Calculated properties

| formula | system | theory | remark | ¹⁷O quadrupolar coupling constant C_Q [MHz] |
|---|---|---|---|---|
| amorphous In-Ga-Zn oxide (In:Ga:Zn = 1:3:6) | O atom (bonded to 4 Zn; 3.19 Å from the defect) at an O vacancy holding one H (charge +1; as H on metal; the missing O was bonded to 1 Ga and 3 Zn; nearest metals Zn at 1.7 Å, Zn at 2.1 Å, Ga at 2.7 Å, Zn at 2.7 Å and Ga at 3.5 Å) | LAK on r2SCAN geometries | such values missed their lab check; a learned potential made the glass | 1.53 |